Calculated properties

Calculations on interstitial Bi in Bi2O3 (space group P21/c) (in the growth that favours it most) with r2SCAN with HSE06 band edges (remark: further charges may be stable) yield a formation energy (charge +2, Fermi level at VBM) of -0.48 eV and a formation energy (charge +1, Fermi level at VBM) of 1.21 eV.

Calculations on Ta_i in monoclinic ZrO2 (in the growth environment that most promotes this defect) with r2SCAN with HSE06 band edges (remark: further charges may be stable) yield a formation energy (charge +1, Fermi level at VBM) of 1.16 eV.

With r2SCAN+rVV10 with HSE06 band edges, we obtain for Va_Te in Nb3TeI7 (space group P3m1) (in equilibrium with the host's decomposition products) a formation energy (charge -2, Fermi level at VBM) of 4.88 eV.

Calculations on O_i in Cs3IO5 (space group Cmcm) (in equilibrium with the host's decomposition products) with r2SCAN with HSE06 band edges yield a formation energy (charge +1, Fermi level at VBM) of 0.50 eV.

With r2SCAN with HSE06 band edges, we obtain for Gd_La in LaCuTeS (space group P2_1/c) (in the growth environment that most promotes this defect) a formation energy (charge 0, Fermi level at VBM) of 0.09 eV.

Calculations on interstitial In in In3GaP4 (space group P-43m) (in the growth that favours it most) with r2SCAN with HSE06 band edges yield a formation energy (charge +3, Fermi level at VBM) of 0.72 eV, a formation energy (charge +2, Fermi level at VBM) of 1.07 eV, a formation energy (charge +1, Fermi level at VBM) of 1.70 eV and a formation energy (charge 0, Fermi level at VBM) of 3.26 eV.

With r2SCAN with HSE06 band edges, we obtain for Mg_In in Cu2InGaO4 (space group P-3m1) (in the growth environment that most promotes this defect) (remark: further charges may be stable) a formation energy (charge 0, Fermi level at VBM) of 0.36 eV and a formation energy (charge -1, Fermi level at VBM) of 0.87 eV.

Calculations on Al_Ti in sillenite Bi12TiO20 (in the growth environment that most promotes this defect) with r2SCAN with HSE06 band edges yield a formation energy (charge 0, Fermi level at VBM) of 1.51 eV.

With r2SCAN with HSE06 band edges, we obtain for Ca_Cu in CaCuN (space group P4_2/mmc) (in the growth environment that most promotes this defect) (remark: further charges may be stable) a formation energy (charge +1, Fermi level at VBM) of 0.54 eV.

Calculations on Al_Te in AuAlTe2 (space group P4_2/m) (in the growth environment that most promotes this defect) with r2SCAN+rVV10 with HSE06 band edges (remark: further charges may be stable; From another starting structure this defect rearranged the whole cell, so a lower form exists, its energies are upper limits, and its levels may be wrong) yield a formation energy (charge +2, Fermi level at VBM) of 0.98 eV.

With r2SCAN with HSE06 band edges, we obtain for Va_W in Bi2W2O9 (space group Pbcn) (in the growth environment that most promotes this defect) a formation energy (charge +1, Fermi level at VBM) of 6.38 eV, a formation energy (charge -1, Fermi level at VBM) of 8.56 eV and a formation energy (charge -3, Fermi level at VBM) of 12.35 eV.

With r2SCAN with HSE06 band edges, we obtain for Cl_O in TiSnO4 (space group I4_1md) (8b site (0, 0.2, 0.24), under growth conditions most favorable to the defect) (remark: further charges may be stable) a formation energy (charge +1, Fermi level at VBM) of -0.65 eV.

With r2SCAN with HSE06 band edges, we obtain for O_i in Bi6ZnO7(PO4)2 (space group C2) (in the growth environment that most promotes this defect) a formation energy (charge +3, Fermi level at VBM) of -0.15 eV and a formation energy (charge +2, Fermi level at VBM) of 0.65 eV.

With r2SCAN with HSE06 band edges, we obtain for Nb_Ti in CaTiSiO5 (space group C2/c) (in the growth environment that most promotes this defect) (remark: further charges may be stable) a formation energy (charge +1, Fermi level at VBM) of -3.90 eV and a formation energy (charge 0, Fermi level at VBM) of 0.07 eV.

With r2SCAN with HSE06 band edges, we obtain for Zr on Bi's site in AgBiF4 (space group P4/mmm) (in the growth that favours it most) (remark: further charges may be stable) a formation energy (charge +1, Fermi level at VBM) of -0.88 eV.

Calculations on Cu_Nb in CuNbO3 (space group P2_1/c) (in the growth environment that most promotes this defect) with r2SCAN with HSE06 band edges (remark: further charges may be stable) yield a formation energy (charge -2, Fermi level at VBM) of 2.21 eV, a formation energy (charge -3, Fermi level at VBM) of 3.37 eV and a formation energy (charge -4, Fermi level at VBM) of 4.74 eV.